gallium vanadate (space group Cmmm) by LAK (remark: doubtful: it includes the strain energy of another functional's geometry) -> formation energy -2.36 eV/atom
Pb2STe (space group P4/mmm) by MACE-MPA-0 (machine-learned potential) -> formation energy -0.41 eV/atom
W3Zr2Si4 (space group C2/m) by TPSS (remark: doubtful: it includes the strain energy of another functional's geometry) -> formation energy -0.07 eV/atom
Pb2HfTiO6 (space group Pmm2) by GGA-PBE (remark: doubtful: it includes the strain energy of another functional's geometry) -> formation energy -2.45 eV/atom
ordered Zr0.25Ti0.75Si (space group Pmm2) by WC (remark: doubtful: it includes the strain energy of another functional's geometry) -> formation energy -0.58 eV/atom
bismuth monoselenide (space group P63mc) by PBE+D3(BJ) -> formation energy -0.01 eV/atom [experiment: BiSe (P-3m1): formation enthalpy -44 kJ/mol (298.15 K, solution calorimetry)]
YScInN3 (space group Cmmm) by GGA-PBE -> formation energy -1.05 eV/atom
K2TaNbO6 (space group Fm-3m) by GGA-PBEsol -> formation energy -2.68 eV/atom